crystal & symmetry & method & result \\
\hline
FeRh$_5$Al$_6$ & #71 & r²SCAN & second-order elastic constant C$_{11}$ 368 GPa; second-order elastic constant C$_{12}$ 124 GPa; second-order elastic constant C$_{13}$ 108 GPa; second-order elastic constant C$_{22}$ 371 GPa; second-order elastic constant C$_{23}$ 124 GPa; second-order elastic constant C$_{33}$ 366 GPa \\
SrAgSi & #119 & r²SCAN & second-order elastic constant C$_{11}$ 78.6 GPa; second-order elastic constant C$_{12}$ 28.6 GPa; second-order elastic constant C$_{13}$ 47.8 GPa; second-order elastic constant C$_{33}$ 86.2 GPa; second-order elastic constant C$_{44}$ 17.8 GPa; second-order elastic constant C$_{66}$ 26.1 GPa \\
C$_{30}$H$_{34}$Co$_2$N$_4$O$_8$ & #2 & r2SCAN+rVV10 & second-order elastic constant C$_{11}$ 42.4 GPa; second-order elastic constant C$_{12}$ 20.6 GPa; second-order elastic constant C$_{13}$ 13.7 GPa; second-order elastic constant C$_{22}$ 25.7 GPa; second-order elastic constant C$_{23}$ 12.4 GPa; second-order elastic constant C$_{33}$ 22.9 GPa \\
ScTa$_2$NbC$_4$ & #10 & r²SCAN & second-order elastic constant C$_{11}$ 566 GPa; second-order elastic constant C$_{12}$ 137 GPa; second-order elastic constant C$_{13}$ 157 GPa; second-order elastic constant C$_{22}$ 570 GPa; second-order elastic constant C$_{23}$ 158 GPa; second-order elastic constant C$_{33}$ 544 GPa \\
Ca$_6$Mg$_5$Ag & #65 & r²SCAN & second-order elastic constant C$_{44}$ 25.1 GPa; second-order elastic constant C$_{55}$ 25.3 GPa; second-order elastic constant C$_{66}$ 5.7 GPa \\
ZrVSi$_2$O$_7$ & #5 & r2SCAN+U & second-order elastic constant C$_{11}$ 285 GPa; second-order elastic constant C$_{12}$ 94.1 GPa; second-order elastic constant C$_{13}$ 117 GPa; second-order elastic constant C$_{22}$ 218 GPa; second-order elastic constant C$_{23}$ 137 GPa; second-order elastic constant C$_{33}$ 241 GPa \\
La$_3$Mg$_2$Pt$_3$In & #38 & r²SCAN & second-order elastic constant C$_{44}$ 27.4 GPa; second-order elastic constant C$_{55}$ 34.1 GPa; second-order elastic constant C$_{66}$ 38.0 GPa \\
Sn$_2$OF$_5$ & #12 & r²SCAN & second-order elastic constant C$_{11}$ 124 GPa; second-order elastic constant C$_{12}$ 19.1 GPa; second-order elastic constant C$_{13}$ 29.6 GPa; second-order elastic constant C$_{22}$ 170 GPa; second-order elastic constant C$_{23}$ 32.0 GPa; second-order elastic constant C$_{33}$ 80.0 GPa \\
Zr5Ga & Cmmm & r²SCAN & second-order elastic constant C$_{11}$ 126 GPa; second-order elastic constant C$_{12}$ 80.7 GPa; second-order elastic constant C$_{13}$ 87.6 GPa; second-order elastic constant C$_{22}$ 131 GPa; second-order elastic constant C$_{23}$ 86.8 GPa; second-order elastic constant C$_{33}$ 120 GPa \\
LaNiGa$_2$Al$_4$ & #123 & r²SCAN & second-order elastic constant C$_{11}$ 195 GPa; second-order elastic constant C$_{12}$ 36.6 GPa; second-order elastic constant C$_{13}$ 57.3 GPa; second-order elastic constant C$_{33}$ 177 GPa; second-order elastic constant C$_{44}$ 73.6 GPa; second-order elastic constant C$_{66}$ 65.1 GPa \\
C$_{18}$H$_{18}$Eu$_2$N$_2$O$_{22}$ & #2 & r2SCAN+rVV10 & second-order elastic constant C$_{24}$ -11.8 GPa; second-order elastic constant C$_{25}$ -0.8 GPa; second-order elastic constant C$_{26}$ 0.6 GPa; second-order elastic constant C$_{34}$ -13.8 GPa; second-order elastic constant C$_{35}$ -20.3 GPa; second-order elastic constant C$_{36}$ 2.9 GPa \\
YMnFeSi2 & I-4m2 & r²SCAN & second-order elastic constant C$_{11}$ 187 GPa; second-order elastic constant C$_{12}$ 69.7 GPa; second-order elastic constant C$_{13}$ 59.7 GPa; second-order elastic constant C$_{33}$ 211 GPa; second-order elastic constant C$_{44}$ 95.7 GPa; second-order elastic constant C$_{66}$ 95.2 GPa \\